First-principles data

Within r2SCAN meta-GGA, YMg₂Zn₂ [I4/mmm] is found to have an yttrium 4d occupation number per atom of 2.6, a normalized first moment of the occupied Y 4d projected density of states about E_F of -1.57 eV, a zinc 3d occupation number per atom of 10 and a normalized first moment of the occupied Zn 3d projected density of states about E_F of -7.39 eV. Li₃SbSe₄ [I4̄2m] was studied in r2SCAN+rVV10, where its antimony 5s occupation number per atom equals 1.4, its Sb 5s-band center vs. VBM (occupied states) equals -9.85 eV, its antimony 5p occupation number per atom equals 2.6, its selenium 4p occupation number per atom equals 4.8 and its Se 4p-band center vs. VBM (occupied states) equals -1.41 eV. Within r2SCAN meta-GGA, La2Au3GaGe4 [P-4m2] is found to have a gallium 4s occupation number per atom of 1.2, a normalized first moment of the occupied Ga 4s projected density of states about E_F of -6.62 eV, a gallium 4p occupation number per atom of 2.0, a normalized first moment of the occupied Ga 4p projected density of states about E_F of -4.62 eV, a germanium 4s occupation number per atom of 1.5 and a normalized first moment of the occupied Ge 4s projected density of states about E_F of -8.95 eV. KNaEuTaO5 [P4/nmm] was studied in r2SCAN meta-GGA, where its tantalum 5d occupation number per atom equals 2.5, its Ta 5d-band center vs. VBM (occupied states) equals -3.59 eV, its oxygen 2p occupation number per atom equals 4.9 and its O 2p-band center vs. VBM (occupied states) equals -2.27 eV.